First-principles data

Calculations on W$_4$Cr$_9$ in R$\bar{3}$m, No. 166 with r2SCAN+rVV10 (remark: doubtful: the reference from which the result counts may be unsound) yield a ΔE$_f$ of 0.27 eV atom⁻¹. Calculations on Pb$_3$HgSe$_4$ in P1, No. 1 with PET-OMAD-S (machine-learned potential) yield a ΔE$_f$ of -0.42 eV atom⁻¹. With HSE06+D3(BJ), we obtain for Bi$_3$InSe$_6$ in R$\bar{3}$m, No. 166 (R-3m order with 17% unlike pairs) (remark: doubtful: it includes the strain energy of another functional's geometry) a ΔE$_f$ of -0.46 eV atom⁻¹. Calculations on AgSn$_2$Se$_3$ in C2/c, No. 15 with r2SCAN yield a ΔE$_f$ of -0.34 eV atom⁻¹. Calculations on LiZrIrSi in F$\bar{4}$3m, No. 216 with MACE-MPA-0 (machine-learned potential) yield a ΔE$_f$ of -0.78 eV atom⁻¹. Calculations on ordered FeI$_{2.5}$Br$_{0.5}$ in Cm, No. 8 with r2SCAN (remark: doubtful: it includes the strain energy of another functional's geometry) yield a ΔE$_f$ of -0.53 eV atom⁻¹. With r2SCAN+D3(BJ), we obtain for C$_2$H$_4$N$_2$Se$_2$ in P2$_1$/c, No. 14 a ΔE$_f$ of 0.11 eV atom⁻¹. With PET-OMat-S (machine-learned potential), we obtain for W$_2$MoCrN$_4$ in P$\bar{6}$2m, No. 189 a ΔE$_f$ of -0.37 eV atom⁻¹. Calculations on LaAuZn$_2$Si in Imm2, No. 44 with vdW-DF3-opt1 (remark: doubtful: it includes the strain energy of another functional's geometry) yield a ΔE$_f$ of -0.56 eV atom⁻¹. Calculations on WMo2SiN2 in P4mm with BEEF-vdW yield a ΔE$_f$ of -0.06 eV atom⁻¹. With PET-OMAD-S (machine-learned potential), we obtain for PdGeTe$_4$ in P2/m, No. 10 (remark: doubtful: it includes the strain energy of another functional's geometry) a ΔE$_f$ of -0.12 eV atom⁻¹. With LDA, we obtain for RhNi$_6$Au in P4/mmm, No. 123 (remark: doubtful: it includes the strain energy of another functional's geometry) a ΔE$_f$ of 0.08 eV atom⁻¹. With PBEsol, we obtain for Ba2Mn3O5 in Immm a ΔE$_f$ of -1.93 eV atom⁻¹. With r2SCAN, we obtain for Be$_3$Hg$_3$SeTe$_5$ in P3m1, No. 156 a ΔE$_f$ of -0.27 eV atom⁻¹. With PET-OMAD-S (machine-learned potential), we obtain for SrIr$_2$Si$_2$ in I4/mmm, No. 139 a ΔE$_f$ of -0.89 eV atom⁻¹. With r2SCAN, we obtain for Pb$_2$HgSSe$_2$ in I4mm, No. 107 a ΔE$_f$ of -0.45 eV atom⁻¹. With SCAN, we obtain for CaPbC$_2$O$_6$ in R$\bar{3}$, No. 148 a ΔE$_f$ of -2.00 eV atom⁻¹. With LAK, we obtain for Ta4SnC2Se in P-6m2 (remark: doubtful: it includes the strain energy of another functional's geometry) a ΔE$_f$ of -0.39 eV atom⁻¹. Calculations on WCoNi$_2$Al$_4$ in P4/mmm, No. 123 with PBEsol yield a ΔE$_f$ of -0.34 eV atom⁻¹. With PBEsol+SOC, we obtain for HfWSiGe in P21/m (remark: doubtful: it includes the strain energy of another functional's geometry) a ΔE$_f$ of -0.28 eV atom⁻¹. Calculations on Pd$_3$Ge in Fm$\bar{3}$m, No. 225 with RPA@r2SCAN yield a ΔE$_f$ of -0.34 eV atom⁻¹. Calculations on Pd$_2$CuSn in Pmmn, No. 59 with r2SCAN yield a ΔE$_f$ of -0.39 eV atom⁻¹. Calculations on CoPt$_2$Cu in P4/mmm, No. 123 with LDA (remark: doubtful: it includes the strain energy of another functional's geometry) yield a ΔE$_f$ of -0.08 eV atom⁻¹. Calculations on vacancy-ordered double perovskite Rb2PdBr6 in Fm-3m with PET-OMat-S+D3(BJ) (machine-learned potential) yield a ΔE$_f$ of -1.27 eV atom⁻¹. With PBEsol, we obtain for Sc$_3$Fe$_2$Ru$_6$Ni in R$\bar{3}$m, No. 166 a ΔE$_f$ of -0.16 eV atom⁻¹. With r2SCAN+D3(BJ), we obtain for Ca$_2$Al$_2$Te$_5$ in P$\bar{3}$m1, No. 164 a ΔE$_f$ of -1.09 eV atom⁻¹. Experimentally, WO2 (monoclinic, P21/c) has a formation enthalpy of -589.5 kJ/mol, or -2.037 eV/atom (298 K). With r2SCAN+rVV10, we obtain for rutile WO$_2$ in P4$_2$/mnm, No. 136 (remark: doubtful: it includes the strain energy of another functional's geometry) a ΔE$_f$ of -2.06 eV atom⁻¹. With r2SCAN, we obtain for Nb$_2$WVO$_8$ in Cmmm, No. 65 (remark: not the ground state) a ΔE$_f$ of -2.58 eV atom⁻¹. Calculations on TaAg in Pm$\bar{3}$m, No. 221 with OFR2 yield a ΔE$_f$ of 0.62 eV atom⁻¹. With r2SCAN, we obtain for W$_2$Ta$_3$Ni in Cm, No. 8 a ΔE$_f$ of 0.20 eV atom⁻¹. Calculations on ZrFe$_5$B$_2$ in Immm, No. 71 with PET-OMat-S (machine-learned potential) yield a ΔE$_f$ of -0.33 eV atom⁻¹. With SOGGA11, we obtain for Ta$_3$MgN in Cmcm, No. 63 (remark: doubtful: it includes the strain energy of another functional's geometry) a ΔE$_f$ of -0.43 eV atom⁻¹.